Simulation summary

Zr-doped Σ13 (320)[001] symmetric tilt grain boundary in fcc Cu, solute swapped for a Cu atom 1.3 Å from the plane of the boundary, one per 0.69 nm² of boundary area / r2SCAN (remark: this method missed its lab check) / solute binding energy relative to a substitutional site in bulk Cu, negative if bound: -0.32 eV